Compound  Symmetry  Theory  Atomic volume [A^3/atom]
Rb2LiLuSb2  Ibam, #72  r2SCAN+rVV10  35.5
LiBaF4  P-1, #2  DFT (r2SCAN)  14.5
AsOF  P21, #4  r2SCAN+rVV10  16.0
Ca2HgSb  Amm2, #38  r2SCAN+rVV10  28.8
BaPd3Sn2  P6/mmm, #191  DFT (r2SCAN)  22.6
Ba2Al7Sn  P-4m2, #115  DFT (r2SCAN)  24.6
BaAlBi2  P4/nmm  r2SCAN+rVV10  34.7
Dy4NiGa12  Im-3m, #229  DFT (r2SCAN)  18.1
Li2PbTeO6  R3, #146  DFT (r2SCAN)  10.9
VMo4Ir5  P4/mmm  DFT (r2SCAN)  14.5
BaAg2Al2  P4/nmm, #129  DFT (r2SCAN)  23.8
NbRh2Cu  P4/mmm, #123  DFT (r2SCAN)  14.0